At the HSE06 level, YSBr [Pmmn] shows a calculated smallest valence-to-conduction band separation at the same k-point of 3.84 eV.